## C6F15P [R-3], at 6 GPa
r2SCANh results
computed minimum vertical band gap: 5.881 eV

## SiGe3N4O2 [P1, #1], +4.5% (001) biaxial strain, out-of-plane dimension fixed
DFT-PBEsol results
computed minimum vertical band gap: 2.406 eV